GaSb [F-43m, no. 216], under uniaxial strain perpendicular to (110), in-plane lattice parameters fixed | r²SCAN | lowest phonon frequency (over a small supercell's wavevectors without the translations, negative if imaginary, at 21% tensile strain): 1.14 THz
HfN [Fm-3m, no. 225], tensile loading in the [111] direction, uniaxial stress state | r²SCAN (remark: past the first instability in r2SCAN) | lowest phonon frequency (over a small supercell's wavevectors without the translations, negative if imaginary, at 20% tensile strain): -2.36 THz | lowest phonon frequency (over a small supercell's wavevectors without the translations, negative if imaginary, at 22.5% tensile strain): -4.96 THz | lowest phonon frequency (over a small supercell's wavevectors without the translations, negative if imaginary, at 25% tensile strain): -6.84 THz | lowest phonon frequency (over a small supercell's wavevectors without the translations, negative if imaginary, at 37.5% tensile strain): -12.37 THz
Ru [Fm-3m, no. 225], shear plane (001), shear direction [110], remaining stresses zero | r²SCAN (remark: past the first instability in r2SCAN) | lowest phonon frequency (over a small supercell's wavevectors without the translations, negative if imaginary, at 7% shear strain): -1.80 THz | lowest phonon frequency (over a small supercell's wavevectors without the translations, negative if imaginary, at 14% shear strain): -4.64 THz | lowest phonon frequency (over a small supercell's wavevectors without the translations, negative if imaginary, at 21% shear strain): -6.43 THz
TaAl3 [I4/mmm, no. 139], D022 structure, uniaxial tension along [001] at a constant hydrostatic pressure of 8 GPa, all other stress components relaxed, stress and strain measured from the hydrostatic state | r²SCAN | lowest phonon frequency (over a small supercell's wavevectors without the translations, negative if imaginary, at 15% tensile strain): 1.43 THz
PdSi [Pnma, no. 62], MnP structure with b < a < c, sheared on the (010) plane in the [100] direction, remaining stresses relaxed to zero | r²SCAN | lowest phonon frequency (over a small supercell's wavevectors without the translations, negative if imaginary, at 17.5% shear strain): 1.92 THz
AlAs [F-43m], under a constant hydrostatic pressure of 4 GPa, in tension along [100], other stresses relaxed, stress and strain counted from the hydrostatic state | r²SCAN | lowest phonon frequency (over a small supercell's wavevectors without the translations, negative if imaginary, at 20% tensile strain): 1.99 THz | lowest phonon frequency (over a small supercell's wavevectors without the translations, negative if imaginary, at 25% tensile strain): 1.72 THz
IrSi [Pnma], MnP-type structure, axes b < a < c, in shear on (101) along [010], other stresses relaxed | r²SCAN (remark: past the first instability in r2SCAN) | lowest phonon frequency (of the zone-centre optical modes, negative if imaginary, at 17.5% shear strain): 2.42 THz
BN [P6_3/mmc, no. 194], layered hexagonal form, shear on (10-10) in [-12-10], remaining stress components zero | r²SCAN+rVV10 (remark: past the first instability in r2SCAN+rVV10) | lowest phonon frequency (over a small supercell's wavevectors without the translations, negative if imaginary, at 3.5% shear strain): 1.49 THz | lowest phonon frequency (over a small supercell's wavevectors without the translations, negative if imaginary, at 7% shear strain): 1.43 THz | lowest phonon frequency (over a small supercell's wavevectors without the translations, negative if imaginary, at 14% shear strain): 1.26 THz | lowest phonon frequency (over a small supercell's wavevectors without the translations, negative if imaginary, at 21% shear strain): -1.39 THz | lowest phonon frequency (over a small supercell's wavevectors without the translations, negative if imaginary, at 35% shear strain): -6.50 THz